F3 K1 Sn1 (space group R$\bar{3}$, rhombohedral), (10$\bar{1}$1) surface plane, 5.3 Å film
functional: HSE06
surface energy: 0.23 J/m2

Cs2 H6 Mn1 Na1 (space group P$\bar{3}$m1, trigonal), (11$\bar{2}$0) surface plane, 6.2 Å film
functional: HSE06
electron affinity: 1.26 eV

Bi1 O6 Sb1 Zn2 (space group R$\bar{3}$, rhombohedral)
functional: r2SCAN
lattice constant a: 5.324 Å
lattice constant c: 16.03 Å

O4 S3 Y4 (space group Amm2, orthorhombic)
functional: CAM-B3LYP
calculated widest gap near the Fermi level: 6.046 eV
calculated gap between filled and empty levels: 6.046 eV